Computed values

r2SCAN+rVV10 with HSE06 band edges gives potassium chloride (100) (Fm-3m) on cuprous oxide (110) (Pn-3m), lattice match 3 a ΔE_v (KCl relative to Cu2O) of -2.82 eV and a ΔE_c (KCl relative to Cu2O) of 1.82 eV. r2SCAN+rVV10 with HSE06 band edges gives sodium bromide (100) (Fm-3m) on lithium iodide (100) (Fm-3m) a ΔE_v (NaBr relative to LiI) of -1.37 eV and a ΔE_c (NaBr relative to LiI) of -0.992 eV. r2SCAN+rVV10 predicts that HoRh(110) (Pm-3m) on a 4H silicon carbide (10-10) substrate has a shortest interatomic distance across the interface of 2.26 Å and an interface dipole barrier of -1.21 eV. r2SCAN+rVV10 with HSE06 band edges gives copper gallium sulfide (103) (I-42d) on CuBSe2(103) (I-42d) a ΔE_v (CuGaS2 relative to CuBSe2) of -0.494 eV and a ΔE_c (CuGaS2 relative to CuBSe2) of -0.655 eV. DFT (r2SCAN) gives Mn4Fe8AlB4 (manganese iron aluminum boride) (#115) a G-modulus of 102 GPa and a tensile modulus of 257 GPa. r2SCAN+rVV10 predicts that HoTl(111) (Pm-3m) on an indium fluoride (0001) (R-3c) substrate (remark: this method failed a lab check: work of separation) has a W_sep of 3.17 J/m². DFT (r2SCAN) predicts that the (100) face of Co3Ni intermetallic (#51) has a vacuum work function of 4.9 eV. r2SCAN+rVV10 predicts that lithium bromide (100) (Fm-3m) on a gallium arsenide (110) (F-43m) substrate has a W_sep of 0.329 J/m², a shortest interatomic distance across the interface of 2.67 Å and an interface dipole barrier of -0.737 eV. a dielectric-dependent hybrid + SOC gives PbTiO3/NaSbO3 on NaNbO3(001) (remark: this method failed a lab check: barrier for electrons) a ΔE_c (NaSbO3 relative to PbTiO3) of -0.960 eV. r2SCAN+rVV10 with HSE06 band edges gives lithium fluoride (100) (Fm-3m) on barium peroxide (001) (I4/mmm) a ΔE_v (LiF relative to BaO2) of -3.81 eV and a ΔE_c (LiF relative to BaO2) of 4.19 eV. r2SCAN+rVV10 gives lead sulfide (100) (Fm-3m) on an AlInAs2(100) (P-4m2) [zincblende (110)] substrate, lattice match 4 a W_sep of 0.629 J/m², a shortest interatomic distance across the interface of 2.27 Å and an interface dipole barrier of -1.31 eV. r2SCAN+rVV10 with HSE06 band edges gives potassium niobate (010) (Amm2) on barium stannate (110) (Pm-3m), lattice match 2 a ΔE_v (KNbO3 relative to BaSnO3) of 0.108 eV and a ΔE_c (KNbO3 relative to BaSnO3) of 0.814 eV.